First-principles data

InGaZnO4 quenched into the amorphous state at 270 K ps⁻¹, 12 O atoms (those within 4 Å of the defect) at an O vacancy holding one H (charge -1; as H on metal; the missing O was bonded to 1 In and 2 Ga; nearest metals Ga at 1.7 Å, Ga at 1.8 Å, In at 2.5 Å, Ga at 3.4 Å and Zn at 3.4 Å); DFT (r2SCAN) (remark: not checked against measurements; a learned potential made the glass; metals trap two of the electrons, and in HSE06 such forms are almost never as stable as charge +1; includes a lasting rearrangement of the glass; without the cell's charged background, about 0.2 eV higher per unit of positive charge); mean initial-state O 1s core-level shift (CLS) in binding energy vs. the same atoms without the defect -0.03 eV